Calculated properties

A surface Y atom (bonded to 5 O and F, and to O of the adsorbate; 1.2 Å below the adsorbate-free surface's top heavy atom) beside reacted MoO2Cl2 (split into ClMoO2 (on O and Y) and Cl (on Y)) on fluorinated (111) face of bixbyite-structured Y2O3 carrying 3.1 bridging fluorine atoms per square nanometer (coverage = 0.52/nm2) was studied in HSE06 ΔSCF on r²SCAN+rVV10 geometries (remark: its lab check passed, but had no case like this; other products may be lower; less sure for a transition metal in a compound), where its Y 3d5/2 chemical shift referenced to the substrate's own Y 3d5/2 line equals 0.75 eV.